Computed values

At the r²SCAN on r²SCAN+rVV10 geometries level, a surface Hf atom (bonded to 6 O, and to N of the adsorbate; 1.0 Å below the adsorbate-free surface's top heavy atom) beside intact adsorbed N2H4 on bare monoclinic HfO2(001) (coverage 0.95 per nm²) (remark: the surface is metastable, as it has a lower form) shows a ground-state Bader charge of Hf of 2.61 e and a final-state Bader charge of Hf, including the core-hole charge of 2.73 e.